DFT results

BaCo(SeO3)2 (Pnma, #62)
functional: r²SCAN+U
bulk modulus: 56 GPa

MgAlO(PO4) (P21/c, #14)
functional: r2SCAN
mean Bader basin volume (Mg): 5.1 Å³
mean Bader basin volume (Al): 3.5 Å³
mean Bader basin volume (P): 2.7 Å³
mean Bader basin volume (O): 16.8 Å³

La6Ir2AuTe3 (lanthanum iridium gold telluride) (C2/m, #12)
functional: r²SCAN+rVV10
mean Bader basin volume (La): 23.3 Å³
mean Bader basin volume (Ir): 34.0 Å³
mean Bader basin volume (Au): 35.3 Å³
mean Bader basin volume (Te): 42.1 Å³

TlSnVCl6 (P312)
functional: r²SCAN+U+rVV10
effective density of valence states at 300 K: 7.8e+19 per cm³
distance to the next valence band of its spin: 0.58 eV
distance to the valence top of the other spin: 0.49 eV

CaSnB (calcium tin boride) (P-6m2, #187)
functional: r2SCAN
reflectance (450 nm): 41 %
reflectance (550 nm): 27 %
reflectance (633 nm): 28 %
reflectance (650 nm): 28 %

VPdPt intermetallic (Cmcm, #63)
functional: r2SCAN
mean Bader basin volume (V): 9.7 Å³
mean Bader basin volume (Pd): 15.2 Å³
mean Bader basin volume (Pt): 18.7 Å³

CsH3PO3F (P21/c, #14)
functional: r²SCAN+rVV10
elastic constant (C11): 28.6 GPa
elastic constant (C12): 17.2 GPa
elastic constant (C13): 21.1 GPa
elastic constant (C22): 36.4 GPa
elastic constant (C23): 17.3 GPa
elastic constant (C33): 29.9 GPa

C15H11NOS2 (P-1, #2)
functional: r²SCAN+rVV10
mean electron mass: 5.30 m_e

Bi2ZnO6 (P-31m)
functional: r2SCAN
gap slope with pressure: 18.3 meV/GPa
theoretical gap slope with log volume: -2.08 eV
theoretical least direct gap slope with log volume: -1.70 eV
hydrostatic bulk modulus: 113 GPa

Y2ScZn3 intermetallic (P-3m1, #164)
functional: r2SCAN
reflectance (450 nm): 46 %
reflectance (550 nm): 49 %
reflectance (633 nm): 48 %
reflectance (650 nm): 47 %

CoNi2 intermetallic (Cmcm, #63)
functional: r2SCAN
nearest neighbours (Co–Co): 2.42 Å
nearest neighbours (Ni–Ni): 2.42 Å

Mo2O2(PO4)(P2O7) (Cc)
functional: r²SCAN+U
hole mass (at 13° from the normal to the bc plane): 6.5 m_e
hole mass (at 13° from c): 24 m_e